First-principles data

fluorinated (-111)-oriented slab of monoclinic HfO2 with 18.3 × 10¹⁴ fluorine atoms per cm², reaction Hf(DME)* + 4 F* → Hf vacancy + HfF4(DME)(g) (DME = 1,2-dimethoxyethane) at a top Hf atom (originally bonded to 6 F; already out on the surface, 6.3 Å from its lattice site), after surface restructuring, in a cell of 1.31 nm²
functional: r2SCAN+rVV10
remark: not checked against measurements; includes a rearrangement of the surface; the surface has many rebuilt forms, and lower ones may exist; the surface is metastable, as it has a lower form
etch product desorption energy: 3.69 eV

(100)-oriented HfF4 surface, reaction Hf(N2H4)2* + 4 F* → Hf vacancy + HfF4(N2H4)2(g) at a top Hf atom (originally bonded to 6 F), 1.52 nm² supercell
functional: HSE06-D3(BJ)//r2SCAN+rVV10
remark: not checked against measurements
etch product desorption energy: 4.15 eV

β-ZrF4(100) with one added ZrF4 unit, reaction Zr(CH3COO)4* → Zr(CH3COO)4(g) at the added Zr atom (originally bonded to 6 F), 1.54 nm² cell
functional: rev-vdW-DF2//r2SCAN+rVV10
remark: not checked against measurements; a state may be metastable
etch product desorption energy: 2.93 eV

sixfold-coordinated site on the α-AlF3 (01-12) surface, reaction Al(NH3)2* + 3 F* → Al vacancy + AlF3(NH3)2(g) at a top Al atom (originally bonded to 6 F), 1.92 nm² supercell
functional: ωB97M-V//r2SCAN+rVV10
remark: not checked against measurements; a state may be metastable
etch product desorption energy: 4.60 eV

(110)-oriented ZnF2 surface, reaction Zn(DME)* + 2 F* → Zn vacancy + ZnF2(DME)(g) (DME = 1,2-dimethoxyethane) at a top Zn atom (originally bonded to 5 F), 1.65 nm² supercell
functional: ωB97M-V//r2SCAN+rVV10
remark: not checked against measurements
etch product desorption energy: 4.74 eV